Calculated properties

We ran r²SCAN on cubic Ca$_2$Br$_3$F (space group Pn$\bar{3}$m) (remark: doubtful: the cell and its end members may not have kept one structure) and found that its energy of mixing ΔE$_{mix}$ (reference states: CaF$_2$ and CaBr$_2$, both in space group Fm$\bar{3}$m) is 241.8 meV/atom.
When cubic calcium fluorobromide (space group F$\bar{4}$3m) is calculated with RPA@r2SCAN (remark: doubtful: the cell and its end members may not have kept one structure), the energy of mixing ΔE$_{mix}$ (reference states: CaF$_2$ and CaBr$_2$, both in space group Fm$\bar{3}$m) is 337.7 meV/atom.